Simulation summary

We ran RPBE on a slab cut parallel to the (001) plane of metallic silver (thickness of about 10 Å, with substitution of the outermost Ag by Cu) and found that its E_vac − EF is 4.12 eV.

We ran optB88-vdW on a nanosheet of MoReS₄ (Pmma) (thickness of 2 layers) and found that its near-Fermi-level density of states (DOS, window half-width ≈ 0.2 eV) is 0.565 states/eV per atom.

When Sn2S3Se (R-3m) is calculated with PET-OMAD-S+D3(BJ) (machine-learned potential), the elastic stiffness c44 is 27.48 GPa, the isotropic Poisson ratio (VRH) is 0.227, the polycrystalline longitudinal sound velocity is 4.108 km s⁻¹, the polycrystalline transverse sound velocity is 2.441 km s⁻¹ and the θD from the mean sound velocity is 285.2 K.

We ran B3LYP on Ga₂TeSSe (Cc) and found that its theoretical electronic band gap is 2.23 eV.

We ran PBEsol on Nb substituting for Cr in WCr2P3 (P-6m2) (1 in 8) and found that its length of lattice vector a is 3.131 Å, its c is 9.214 Å, its mean dopant–neighbour distance over the 6 closest atoms is 2.420 Å and its change in cell volume per atom is 2.528 %.

When a nanosheet of W₂SSe₃ (C2/m) (1 monolayer) is calculated with r2SCAN+D3(BJ), the theoretical lowest direct bandgap is 1.742 eV.

When a (110)-oriented WMo surface (P4/mmm) (film thickness 9.0 Å) is calculated with PBE, the average nearest-neighbour interatomic distance is 2.673 Å, the film thickness (nucleus to nucleus) is 6.609 Å and the shortest interatomic distance is 2.663 Å.

When Sn(Al) in aluminium nitride (sublattice concentration 1/24) is calculated with PBEsol, the energy of substitution is 5.46 eV.

We ran r2SCAN on neutral V(Cu) in AgCuIn₄ (I422) (supercell size: 24 atoms, reference: pure elements) and found that its defect formation energy is 0.24 eV.

We ran PBEsol on Mn(Ru) (site 6 of 7) in Ru₇Ir₃ (P3m1) (dopant: Mn, 4.76%) and found that its near-Fermi-level density of states (DOS, window half-width ≈ 0.4 eV) is 0.850 states/eV per atom.

When Bi(Sn) in SnGe₇ (R3m) (sublattice concentration 1/4) is calculated with PBEsol (remark: doubtful), the near-Fermi-level density of states (DOS, window half-width ≈ 0.4 eV) is 0.128 states/eV per atom.

As measured, PbS (Fm-3m) has an electron affinity of 4.6 eV (300 K). We ran HSE06@PBE on the (001) surface of galena (PbS) (Fm-3m) (5.9 Å film) and found that its electron affinity (EA) is 2.59 eV.

When a (100)-oriented Li₄AgCl₅ surface (I4/mmm) (film thickness 3.7 Å) is calculated with HSE06, the valence band maximum below the vacuum level is 7.39 eV.

When Al₃PAs₂ (P3m1) is calculated with PBE+D3 (remark: doubtful: it includes the strain energy of another functional's geometry), the formation energy is -0.52 eV/atom.

When Li₂TaNbO₆ (Amm2) is calculated with HSE06@PBE, the theoretical width of the largest electronic gap close to EF is 5.351 eV and the theoretical energy gap between occupied and unoccupied states is 5.351 eV.

When RuCuGa4 (Pmmm) is calculated with WC, the near-Fermi-level density of states (DOS, window half-width ≈ 0.4 eV) is 0.374 states/eV per atom.

When a (010)-oriented tin(IV) oxide surface (Pbca) (film thickness 14.5 Å) is calculated with r2SCAN (remark: doubtful: it includes the strain energy of another functional's geometry), the surface energy is 1.56 J m-2.

We ran LDA on RbKBa₆ (P-6m2) and found that its atomic volume is 51.4 Å3/atom.

When a (0001)-oriented boron subphosphide surface (R-3m) (film thickness 7.9 Å) is calculated with HSE06, the valence band maximum below the vacuum level is 6.07 eV.

When a (110)-oriented L10 titanium monoaluminide surface (film thickness 4.0 Å) is calculated with PBEsol (remark: doubtful: it includes the strain energy of another functional's geometry), the surface energy is 1.88 J m-2.

We ran PBE on Al(Si) (site 2 of 3) in silicon(IV) oxide (C2) (sublattice concentration 1/8) (remark: doubtful) and found that its energy of substitution is 2.50 eV.

We ran rev-vdW-DF2 on a nanosheet of ZrPt₂Se₃Te₃ (Cm) (1 monolayer) (remark: doubtful) and found that its valence band maximum below the vacuum level is 4.67 eV.

When Ag2CuSn (Pmm2) is calculated with r2SCAN+rVV10+SOC (remark: doubtful: it includes the strain energy of another functional's geometry), the formation energy is 0.07 eV/atom.

We ran PBE on a nanosheet of Mo₄Se₃STe₄ and found that its formation energy is -0.47 eV/atom.